[DFT-r2SCAN] C (Fd-3m), Mg on C's site next to interstitial C, charge -2, C1 but nearly Cs symmetry (remark: the defect has a further local mode, which wasn't calculated): mean C–C distance (defect C to 2 neighbours) = 1.534 Å, total spin magnetic moment = 0 μ_B